Formula & Space group & Case & Theory & Remark & Result \\
\hline
Ag$_2$Pt$_3$ & I4/mmm & - & r2SCAN+D3(BJ)+SOC & doubtful: it includes the strain energy of another functional's geometry & energy of formation 0.01 eV/atom \\
Nb$_4$PtTa$_5$ & P4/mmm & (110) facet, 9.3-Å-thick slab & PBEsol & - & work function 4.69 eV \\
LaCrP$_2$O$_8$ & P-3, No. 147 & neutral interstitial H atom, 36-atom supercell, elemental reference states & HSE06 & - & defect formation energy 1.31 eV \\
CrIn$_2$O$_8$Te & Cmmm & $\mathrm{F_{O}}$ defect (next to 1 Cr), substituted fraction x = 1/16 & HSE06 & - & calculated gap between filled and empty levels 2.026 eV; net spin moment of the cell 5 μB; largest spin moment on one atom 2.533 μB \\
CoCuO$_3$ & R$\bar{3}$ & - & LDA+U & - & density of states within about 0.4 eV of the Fermi level 0.766 states/eV per atom \\
InIr$_2$Nb$_2$ & P4/mbm & (101) facet, 9.6-Å-thick slab & PBEsol & - & calculated band gap 0.00 eV \\
PtTeY$_2$ & R$\bar{3}$m & - & r2SCAN+D3(BJ) & - & volume 26.6 Å³/atom \\
PtS$_2$Se$_2$Sn & C2/m & - & PET-OMat-S+D3(BJ) (machine-learned potential) & doubtful: it relaxed to a cell whose proportions differ from the given one's by over 8%; without LO-TO splitting & top optical phonon 328 cm-1 \\
Fe$_2$KLaO$_6$ & P4/mmm & $\mathrm{Co_{Fe}}$ defect, substituted fraction x = 1/8 & HSE06 & - & density of states within about 0.4 eV of the Fermi level 0.076 states/eV per atom; spin polarisation near the Fermi level 99.33 %; net spin moment of the cell 29 μB; largest spin moment on one atom 3.622 μB \\
FPRuSr & P4/nmm & - & PBEsol & - & density of states within about 0.2 eV of the Fermi level 0.294 states/eV per atom; shear modulus (Hill average) 48.29 GPa; Young's modulus (Hill average) 123.4 GPa; elastic constant C11 177.3 GPa; elastic constant C12 77.53 GPa; elastic constant C13 61.61 GPa \\
CCrN$_3$W$_3$ & P3m1 & - & r2SCAN & - & lattice constant a 2.839 Å; lattice constant c 11.17 Å \\
Al$_2$BaPt$_2$ & Cmme & - & PBEsol & - & density of states within about 0.4 eV of the Fermi level 0.567 states/eV per atom \\